Computed values

| Formula | Symmetry | Functional | Theoretical band gap [eV] |
|---|---|---|---|
| Cs2Sb2SSe3 | P1 | DFT-HSE06 | 2.36 |